DFT results

| Compound | System | Functional | Remark | Activation energy from the adsorbed state [eV] |
|---|---|---|---|---|
| α-cristobalite SiO2(101) with 4.9 single silanols per nm² | etch step (*O)3SiF + HCl(g) + H2O(g) → (*O)2SiClF + *OH + H2O(g) (HCl breaking the Si-O back bond, with H2O as the proton's relay), 1.63 nm² cell | HSE06-D3(BJ)//r²SCAN+rVV10 with a ωB97M-V cluster correction | r2SCAN+rVV10 missed its lab check on barriers; a higher saddle may lie on the way; a proton is already shared or passed in the adsorbed state | 1.96 |